Calculated properties

| formula | case | theory | remark | result |
|---|---|---|---|---|
| gas-phase abstraction reaction of F atoms with SiH₂I₂ to give SiHI₂ and HF | - | ωB97M-V on a saddle from the learned potential OrbMol-v2 | not checked against measurements; DFT didn't confirm this saddle | doublet transition-state energy without ZPE, relative to the free reactants -1.0 kJ mol⁻¹ |
| insertion reaction RuOF₄ + SiCl₂ → RuO(SiCl₂F)F₃ in the gas phase | - | PBE0-D3(BJ) on a saddle from the learned potential OrbMol-v2 | not checked against measurements; DFT didn't confirm this saddle | electronic energy of the singlet transition state relative to the separated reactants -5.4 kJ mol⁻¹ |
| gas-phase reaction HfCpCl3 + Si(OH)3(Si(OH)3) → Hf(Si(OH)3)Cl3 + Si(OH)3(cyclo[CHCHCHCHCH]) | second reactant: a molecular model of an oxygen vacancy, which is an Si-Si bond; surface modeled: silica | ωB97M-V on a saddle from the learned potential OrbMol-v2 | not checked against measurements; DFT didn't confirm this saddle | electronic energy of the transition structure in step 1 of the 2-step singlet mechanism referenced to the isolated reactants 149.0 kJ mol⁻¹; electronic energy of the transition structure in step 2 of the 2-step singlet mechanism referenced to the isolated reactants 129.0 kJ mol⁻¹ |
| gas-phase abstraction Ru(C2H5)Cp(CO)2 + O → Ru(CH3CH)Cp(CO)2 + OH | - | ωB97M-V on a saddle from the learned potential OrbMol-v2 | not checked against measurements; DFT didn't confirm this saddle | triplet-path energy of transition state 2 of 2 relative to the isolated reactants (electronic, no ZPE) -23.2 kJ mol⁻¹ |
| gas-phase abstraction reaction of Br atoms with Sn(CH₃)₄ to give Sn(CH₂)(CH₃)₃ and HBr | - | ωB97M-V on a saddle from the learned potential OrbMol-v2 | not checked against measurements; DFT didn't confirm this saddle | doublet transition-state energy without ZPE, relative to the free reactants 48.4 kJ mol⁻¹ |